According to r2SCAN+rVV10, a surface Si atom (bonded to 3 N, and to Br of the adsorbate; 0.2 Å above the adsorbate-free surface's top heavy atom) beside intact adsorbed HBr on clean β-Si3N4(10-10) surface (adsorption density 0.76 nm⁻²) (remark: at best metastable, as a reacted form is lower) has a shortest bond length Si-N of 1.65 Å, a longest bond length Si-N of 1.67 Å and a bond length Si-Br (to the adsorbate) of 2.63 Å.